crystal; symmetry; case; theory; remark; result
AuGeNa; Imm2; V_Na^× (site 2 of 2), periodic cell with 24 atoms; HSE12; -; D(E) averaged from about 0.4 eV below to about 0.4 eV above EF 0.270 states/eV per atom
AgCuO2; I4122; -; HSE06; -; "D(E) averaged from about 0.4 eV below to about 0.4 eV above EF 0.338 states/eV per atom; excess enthalpy over a mechanical mixture of P42/mmc AgO and P42/mmc CuO -13.73 meV per atom"
Au2MgY; Fm-3m; In_Mg, substituted fraction x = 1/8; BLYP; -; D(E) averaged from about 0.4 eV below to about 0.4 eV above EF 0.528 states/eV per atom
CuGa2Sc2; P4/mbm; V_Ga^×, periodic cell with 30 atoms; GGA-PBEsol; -; D(E) averaged from about 0.4 eV below to about 0.4 eV above EF 0.675 states/eV per atom
CHf3N6Ti4; R3m; Sn_Ti (site 3 of 4), 25% Sn doping; r2SCAN+D3(BJ); -; D(E) averaged from about 0.4 eV below to about 0.4 eV above EF 0.285 states/eV per atom
Ge6Ni7Zr4; Im-3m; -; LDA; -; D(E) averaged from about 0.4 eV below to about 0.4 eV above EF 0.775 states/eV per atom
AgF; P63/mmc; Cd_Ag, substituted fraction x = 1/18; GGA-PBEsol; -; D(E) averaged from about 0.4 eV below to about 0.4 eV above EF 0.046 states/eV per atom
HfTe3; P21/m; Bi_Hf, substituted fraction x = 1/8; vdW-DF3-opt1; -; D(E) averaged from about 0.4 eV below to about 0.4 eV above EF 0.357 states/eV per atom
GePd8; I4/mmm; V_Pd^× (next to 1 Ge and 11 Pd), periodic cell with 27 atoms; vdW-DF2; -; D(E) averaged from about 0.4 eV below to about 0.4 eV above EF 1.064 states/eV per atom
Al5RhTi; P4/mmm; Co_Rh, substituted fraction x = 1/4; r²SCAN; -; D(E) averaged from about 0.4 eV below to about 0.4 eV above EF 0.368 states/eV per atom
rock-salt TaC; Fm-3m; Al substituting for Ta, 12.5% Al; r2SCAN+SOC; -; D(E) averaged from about 0.4 eV below to about 0.4 eV above EF 0.290 states/eV per atom
HfMoZr4N6; Pm; -; TPSS; doubtful: the average over energy may be far from the value at the Fermi level itself, and can even change the other way; D(E) averaged from about 0.4 eV below to about 0.4 eV above EF 0.327 states/eV per atom
Cd7Se8Y; P4/mmm; large pair separation; HSE06; -; D(E) averaged from about 0.4 eV below to about 0.4 eV above EF 0.120 states/eV per atom
La2IrRhP2O2; P-4m2; -; GGA-PBEsol; -; D(E) averaged from about 0.4 eV below to about 0.4 eV above EF 0.436 states/eV per atom
Co2Mn3Te6; R-3; -; WC; -; "D(E) averaged from about 0.4 eV below to about 0.4 eV above EF 0.784 states/eV per atom; spin polarisation of the electronic states near the Fermi level -10.75 %; maximum site-projected spin moment 3.200 μB"
Ag4Sn; I4/m; -; r²SCAN; -; "D(E) averaged from about 0.4 eV below to about 0.4 eV above EF 0.271 states/eV per atom; arithmetic mean of the Voigt and Reuss shear moduli 21.84 GPa; Hill Young's modulus EH 60.71 GPa; second-order elastic constant C11 114.0 GPa; second-order elastic constant C12 78.25 GPa; second-order elastic constant C13 83.72 GPa"
Mg2Pt3Ga2; R-3m; -; HSE06; -; D(E) averaged from about 0.4 eV below to about 0.4 eV above EF 0.197 states/eV per atom
MoNbS2Se2; Imm2; I_S (next to 3 Nb), 25% I doping; r2SCAN+rVV10; -; D(E) averaged from about 0.4 eV below to about 0.4 eV above EF 0.278 states/eV per atom
AgLa2Si3; P-6m2; -; OFR2; -; D(E) averaged from about 0.4 eV below to about 0.4 eV above EF 0.524 states/eV per atom
RuRh2Pt6; C2/m; -; HSE06; -; D(E) averaged from about 0.4 eV below to about 0.4 eV above EF 1.052 states/eV per atom
lautite (AsCuS); -; Fe_Cu, substituted fraction x = 1/8; r2SCAN+rVV10; -; "D(E) averaged from about 0.4 eV below to about 0.4 eV above EF 0.099 states/eV per atom; spin polarisation of the electronic states near the Fermi level -25.23 %; net magnetic moment of the simulation cell (spin only) 2.964 μB; maximum site-projected spin moment 2.730 μB"
Mo3S6Se2Ti; Pmm2; V_Se^×, periodic cell with 48 atoms; r2SCAN+D3(BJ); -; D(E) averaged from about 0.4 eV below to about 0.4 eV above EF 0.350 states/eV per atom
rocksalt CZr; Fm-3m; Ir_Zr, substituted fraction x = 1/16; HSE06; -; D(E) averaged from about 0.4 eV below to about 0.4 eV above EF 0.220 states/eV per atom
AgLuSn; P31m; Bi_Sn (next to 3 Ag and 6 Lu), substituted fraction x = 1/9; BEEF-vdW; -; D(E) averaged from about 0.4 eV below to about 0.4 eV above EF 0.287 states/eV per atom